Calculated properties

With DFT-r2SCAN, we obtain for an O atom (bonded to 1 In, 1 Ga and 1 Zn; 2.76 Å from the defect) at an O vacancy holding one H (charge -1; as H on metal; the missing O was bonded to 2 In and 1 Ga; nearest metals Zn at 1.5 Å, In at 1.9 Å, Zn at 2.1 Å, Zn at 2.6 Å and Ga at 3.0 Å) in a-InGaZnO$_4$ model prepared by cooling at 270 K/ps (remark: such values missed their lab check; a learned potential made the glass; metals trap two of the electrons, and in HSE06 such forms are almost never as stable as charge +1; includes a lasting rearrangement of the glass) a quadrupole coupling C_Q of ¹⁷O of 6.18 MHz and a field-gradient asymmetry η of 0.07.